Simulation summary

Formula & Space group & System & Theory & Result \\
\hline
orthorhombic BeSiN$_2$ & - & - & r²SCAN & reflectivity at 58.4 nm (TDDFT) 41.9 %; reflectivity at 30.4 nm (TDDFT) 1.21 %; 1/α at 58.4 nm (TDDFT) 5.8 nm; 1/α at 30.4 nm (TDDFT) 27.3 nm \\
AlTi2O4 & Fd-3m & - & GGA-PBEsol & shear modulus μ 76 GPa; Young modulus 205 GPa \\
monoclinic NiPtS$_2$Cl$_2$ & P2/m & - & Boltzmann equation in r²SCAN+rVV10 & proportion of κ$_L$ due to wave-like phonon tunnelling at 300 K (Boltzmann equation, r2SCAN) 0.44 %; mean relative phonon linewidth at 300 K (dispersion-corrected r2SCAN) 0.9 % \\
orthorhombic In$_2$AsP & Cmmm & - & r²SCAN+rVV10 & theoretical density 4.94 g/cc; ΔE vs. competing phases 81 meV/atom; atomization energy per atom 3.25 eV atom⁻¹ \\
orthorhombic V$_3$MoN$_4$ & Fmm2 & - & phonons alone in r²SCAN, at 300 K & electron mean free path λ at 300 K (r2SCAN) 16.4 nm \\
triclinic LiPtAsO$_5$ & P-1 & - & r²SCAN & net magnetization 0.00 Bohr magnetons per atom \\
LaCoTeO6 & P312 & temperature: 300 & Boltzmann equation in r²SCAN & average lattice thermal conductivity at 300 K from the Boltzmann transport equation with r2SCAN 9.31 W m⁻¹ K⁻¹; worst-direction phonon thermal conductivity k$_{ph}$ at 300 K (Boltzmann transport, r2SCAN) 7.97 W m⁻¹ K⁻¹; κ$_L$ anisotropy (max/min) at 300 K from the r²SCAN phonon BTE 1.25; average phonon linewidth-to-frequency ratio at 300 K from the Boltzmann transport equation with r2SCAN 0.83 %; proportion of κ$_L$ due to wave-like phonon tunnelling at 300 K (Boltzmann equation, r2SCAN) 1.77 % \\
tetragonal K$_2$Cd$_6$Te$_7$ & P4$_2$nm & - & r²SCAN+rVV10 & E$_f$ -0.62 eV atom⁻¹ \\
cubic LiNbCoGa & F-43m & carriers: electrons & PBEsol, with the gap widened to HSE06's & electronic dielectric constant with a scissor shift to the HSE06 band gap 22.2; static dielectric constant with the band gap corrected to the HSE06 value 39.3 \\
orthorhombic CsRbBi$_2$ & P2$_1$2$_1$2$_1$ & - & HSE & calculated E$_g$ 0.76 eV \\
cubic ScIr$_2$Al & Fm-3m & - & r²SCAN & theoretical density 12.72 g/cc; atomization energy per atom 6.56 eV atom⁻¹; DOS(E$_F$) 0.055 per eV per atom \\
Ti3Ru3AsP2 & P-62m & spin-orbit: if heavy & r²SCAN & Allen-Dynes logarithmic average frequency ω$_{ln}$ (r2SCAN, any SOC correction included) 16.4 meV; intrinsic London penetration depth from r²SCAN, with any correction for spin-orbit coupling 115 nm; clean-limit coherence length (r2SCAN, with any SOC correction) 12 nm; relative spread of the superconducting gap over the Fermi surface (r2SCAN, with any SOC correction) 28 %; λ⟨ω²⟩ (r2SCAN, with any SOC correction) 401 meV² \\
triclinic KCa$_3$GaAl$_2$Ge$_3$O$_{14}$ & P1 & - & r²SCAN+rVV10 & E$_f$ -2.65 eV atom⁻¹ \\
tetragonal Pd$_5$Au$_6$Sb & P4/mmm & spin-orbit: if heavy & Ziman's formula (on r²SCAN's electron-phonon coupling, with PBEsol's spin-orbit correction) & r2SCAN phonon-limited temperature coefficient of resistivity α at 300 K with any correction for spin-orbit coupling 0.343 % per K \\
monoclinic AlCr(BO$_3$)$_2$ & C2/m & - & r²SCAN & theoretical density 3.77 g/cc; ΔE vs. competing phases 55 meV/atom; atomization energy per atom 6.34 eV atom⁻¹ \\
tetragonal SnBi$_8$Se & I4 & - & r²SCAN+rVV10 & net magnetization 0.00 Bohr magnetons per atom \\